Simulation summary

Calculations on HfPdGe [#216] with DFT-LDA yield a theoretical smallest direct gap of 1.459 eV.
Calculations on Zr3HfCN3 [#107] with MACE-MPA-0 (machine-learned potential) yield a volume of 12.2 Å³/atom.
Calculations on Ta2Ti2GeSi [P4mm] (on the lattice of Ta2V2GeSi) with GGA-PBEsol yield a resistivity from phonons at 300 K (in the basal plane) of 13.63 μΩ cm, a resistivity from phonons at 300 K (along c) of 35.42 μΩ cm, an electron-phonon coupling constant λ of 0.283 and an electrons' mean free path at 300 K of 7.489 nm.
With PET-OMat-S (machine-learned potential), we obtain for PdIrGe [#186] an elastic constant C44 of 48.65 GPa, a Poisson's ratio (Hill average) of 0.374, a longitudinal speed of sound in a polycrystal of 4.184 km/s, a transverse speed of sound in a polycrystal of 1.875 km/s and an elastic Debye temperature of 252.5 K.
Calculations on V5Si [R-3m] with HSE yield a formation energy of -0.22 eV/atom.
Calculations on ScNiRh2B2 [#66] with HSE yield a bulk modulus of 234 GPa.
Calculations on RbCa2Cl5 [#71] with HSE yield a longest distance from Ca to its first shell of neighbours of 2.882 Å.
With MACE-MPA-0 (machine-learned potential), we obtain for ZrNi2Ge [#194] a lowest optical phonon at the zone centre (negative if imaginary) of 103.0 cm⁻¹.